[r2SCAN-D4//ωB97X-D3(BJ)] reactant complex of the gas-phase protolysis Rh(EtCp)(cod) + HCl → Rh(cod)Cl + EtCpH, singlet; EtCpH: 1-ethylcyclopentadiene, cod: 1,5-cyclooctadiene (remark: not checked against measurements): enthalpy relative to the separated reactants at 298 K = -30.9 kJ mol⁻¹
[PBEsol at r2SCAN's lattice] zinc-blende GeSi, complex formed by a vacant silicon site and a boron-for-germanium substitution, an ordered alloy, charge +1, C3v symmetry: ⟨d(B–Si)⟩ (defect B, 3 neighbors, 64-site cell, 1 k-point) = 2.025 Å
[DFT-HSE06] corundum (aluminum oxide), complex formed by a silicon-for-aluminum substitution and a nitrogen-for-oxygen substitution, charge -1, spin 1/2, about C1 symmetry, nucleus: Al with 5 O at 1.87 to 2.01 Å and 1 N at 1.92 Å, 3.25 Å from the atom with the most spin (remark: this charge is never the stable one; the isotropic part lacks core polarization): isotropic ²⁷Al HFCC = 19.8 MHz, axial part b of the aluminum-27 hyperfine interaction (A∥ = A_iso + 2b) = 1.00 MHz
[RPBE] N diffusion along the coincidence interface of Cu(111) with N-terminated wurtzite AlN(000-1), matched at 13:9 surface cells, rotated by 13.9°, AlN strained by -2.2% and -2.2% (remark: the same calculation in r2SCAN missed its lab check; an idealized interface; the cell's two interfaces act on each other across the thin layer): migration activation energy Em of the N interstitial along [-101] = 0.54 eV, migration activation energy Em of the N interstitial along [1-21] = 0.54 eV
[DFT-PBEsol] α-cristobalite SiO2(101) surface with 4.9 single silanol groups per nm², band of the O-H stretch of weakly hydrogen-bonded OH bonded to Si (the higher in wavenumber of 2 such; one mode per cell) at the reacting site after the step O-SiMe3* + ZnEt2 → O-ZnEt* + SiMe3Et (earlier: SiMe3(NMe2) binds at O-H and loses NMe2 as HNMe2), 1.6 nm² cell (remark: not checked against measurements; the product may have lower forms; rough, from few k-points): in-plane infrared intensity Ix + Iy per cell = 360 km/mol
[optB88-vdW//rev-vdW-DF2] SiHI2 adsorbate on tetragonal MoSi2(112) (Si termination) precovered with (CH3)3CN at 2.4 nm⁻², 1.65 nm² cell (remark: the same calculation in rev-vdW-DF2 missed its lab check on clean surfaces): ΔEf (vs. HI(g), SiH4(g), H2(g)) = -2.33 eV
[r2SCAN on HSE06 geometries] cubic yttria (Ia-3), complex formed by a vacant yttrium site and a silicon-for-yttrium substitution, charge -1, spin 1/2, on the Y site with 6 O at a mean 2.28 Å and the Y site with 6 O at a mean 2.28 Å, about C1 symmetry, nucleus: Y with 6 O at 2.24 to 2.33 Å, 4.96 Å from the atom with the most spin (remark: this charge is never the stable one; the isotropic part lacks core polarization): ⁸⁹Y Fermi contact coupling a_iso = -1.38 MHz, anisotropic ⁸⁹Y hyperfine parameter b (A∥ = a + 2b) = -0.58 MHz
[rev-vdW-DF2] SiH4* + Cl* → SiH3* + HCl* on the Si-terminated HfSi(210) surface (b < c < a) (remark: this method missed its lab check; the path's real top is probably higher; only an estimate, as no saddle converged; a reactant or product has no intact minimum): activation barrier from reactants adsorbed at infinite separation = 1.96 eV